DFT results

PBEsol + Kubo-Greenwood gives randomly placed Br atoms on Cu sites in Cu [Fm-3m] (2.9 per 100 lattice sites, atoms at rest, averaged over directions) a residual resistivity ρ0 of 21.9 μΩ·cm and a specific residual resistivity of the defects ρ0/c of 7.6 μΩ cm per % of sites.

LDA + Kubo-Greenwood on PBEsol geometries predicts that randomly placed Re atoms on Ru sites in Ru [P63/mmc] (6.2 per 100 lattice sites, atoms at rest, averaged over directions) has a residual resistivity ρ0 of 3.5 μΩ·cm and a specific residual resistivity of the defects ρ0/c of 0.56 μΩ cm per % of sites.

LDA + Kubo-Greenwood on PBEsol geometries gives randomly placed Sb atoms on Al sites in Al [Fm-3m] (12.0 per 100 lattice sites, atoms at rest, averaged over directions) (remark: a cell changed shape, which a film might not allow) a residual resistivity ρ0 of 10.2 μΩ·cm and a specific residual resistivity of the defects ρ0/c of 0.85 μΩ cm per % of sites.